Calculated properties

lanthanum monosilicide [Cmcm] by DFT (r2SCAN) => maximum integrated spin magnetization within an atomic sphere 0.16 μ_B
Tm3PbC [Pm-3m] by DFT (r2SCAN) => incompressibility 90 GPa
YCrAl11 [C2/m] by DFT (r2SCAN) => partial DOS of Y 4d states at EF per eV and Y atom 0.61, partial DOS of Cr 3d states at EF per eV and Cr atom 0.94, partial DOS of Al 3p states at EF per eV and Al atom 0.20
SrAu2In2 [I4/mmm] by DFT (r2SCAN) => reflectance dip wavelength 740 nm, reflectivity at the dip 65 %
MgAu2Zn2 [I4/mmm] by DFT (r2SCAN) => mean Bader effective charge QB of Mg 1.62 e, mean Bader effective charge QB of Au -1.17 e, mean Bader effective charge QB of Zn 0.36 e
Sn5TeS4 [C2/m] by r2SCAN+rVV10 => partial DOS of Sn 5s states at EF per eV and Sn atom 0.001, partial DOS of Sn 5p states at EF per eV and Sn atom 0.004, partial DOS of Te 5s states at EF per eV and Te atom 0.001, partial DOS of Te 5p states at EF per eV and Te atom 0.001, partial DOS of S 3p states at EF per eV and S atom 0.001
Na2CeUCl8 [P2/m] by r2SCAN+U => Ce 5d electron count per atom (filled states) 1.5, Ce 4f electron count per atom (filled states) 1.2, band center ε_4f − E_VBM of occupied Ce states -1.27 eV, U 6d electron count per atom (filled states) 1.6, U 5f electron count per atom (filled states) 3.2, band center ε_5f − E_VBM of occupied U states -0.09 eV
TlInCl3 [P-3] by r2SCAN+rVV10 => nearest-neighbour In–Cl distance 2.46 Å, nearest-neighbour Tl–Cl distance 3.15 Å